DFT results

r²SCAN+rVV10 gives CsNaCd₂Te₃ (space group P222₁, #17) a density of 5.14 g/cm³, an energy above competing phases of 59 meV/atom and a cohesive energy of 2.54 eV/atom.
r²SCAN+rVV10 gives CoPSe (space group P2₁3, #198) a density of 6.51 g/cm³, an energy above competing phases of 33 meV/atom and a cohesive energy of 4.22 eV/atom. In experiments on CoPSe (pyrite-type derivative, Pa-3), the density is 6.29 g/cm³ (298 K, high-pressure modification, X-ray density).
DFT-r2SCAN gives Zn₃Sn₃As₂P₄ (space group Cm, #8) a density of 4.87 g/cm³, an energy above competing phases of 54 meV/atom and a cohesive energy of 3.01 eV/atom.
DFT-r2SCAN gives NiAs-type TiSb (space group P63/mmc) a density of 6.39 g/cm³, an energy above competing phases of -53 meV/atom, a cohesive energy of 4.18 eV/atom and a states at Fermi level of 0.83 per eV per atom.
r²SCAN+rVV10 predicts that bismoclite (BiOCl) has a density of 7.75 g/cm³, an energy above competing phases of -122 meV/atom and a cohesive energy of 3.71 eV/atom. When it is measured, the density is 7.72 g/cm³ (288 K).
DFT-PBE predicts that TiNbO₄ (space group Cmmm, #65) has a density of 4.99 g/cm³, an energy above competing phases of 37 meV/atom, a cohesive energy of 6.90 eV/atom and a states at Fermi level of 0.56 per eV per atom.
DFT-r2SCAN gives LiLaPtAs₂ (space group P4/nmm, #129) a density of 7.98 g/cm³, a cohesive energy of 4.47 eV/atom and a states at Fermi level of 0.26 per eV per atom.
DFT-r2SCAN predicts that NaGaTi₂O₆ (space group Amm2, #38) has a density of 3.90 g/cm³, an energy above competing phases of 50 meV/atom and a cohesive energy of 5.82 eV/atom.
DFT-r2SCAN gives MgGa₂Te₄ (space group I4̄, #82) a density of 4.89 g/cm³, an energy above competing phases of -7 meV/atom and a cohesive energy of 2.95 eV/atom.
DFT-PBE predicts that TaB (space group I41/amd) has a density of 14.01 g/cm³, an energy above competing phases of 21 meV/atom, a cohesive energy of 7.99 eV/atom and a states at Fermi level of 0.24 per eV per atom. In experiments on TaB (CrB type, Cmcm), the density is 14.29 g/cm³ (X-ray).
r²SCAN+rVV10 gives Tl₂HgSnTe₄ (space group C222, #21) a density of 7.44 g/cm³ and a cohesive energy of 2.60 eV/atom.
r²SCAN+U predicts that CoThI₄Br₂ (space group C2, #5) has a density of 4.82 g/cm³ and an energy above competing phases of 36 meV/atom.